DFT results

At the DFT (r2SCAN) level, ZrAl3C3 in P6_3/mmc shows a theoretical density of 4.24 g cm⁻³, an E_compound − E_competing phases of 26 meV/atom, a cohesive energy (E_coh) of 6.06 eV atom⁻¹ and a total density of states (TDOS) at EF of 0.13 per eV per atom.

At the DFT (r2SCAN) level, HgZnO2 in R-3m shows a theoretical density of 9.20 g cm⁻³, an E_compound − E_competing phases of 58 meV/atom and a cohesive energy (E_coh) of 2.87 eV atom⁻¹.

At the DFT (r2SCAN) level, ZrGe2O6 in P42/mnm shows a theoretical density of 5.85 g cm⁻³, an E_compound − E_competing phases of 124 meV/atom and a cohesive energy (E_coh) of 5.74 eV atom⁻¹.

According to r2SCAN+rVV10, MgAu2Ga2 in Pmmn has a theoretical density of 10.22 g cm⁻³, a cohesive energy (E_coh) of 3.44 eV atom⁻¹ and a total density of states (TDOS) at EF of 0.259 per eV per atom.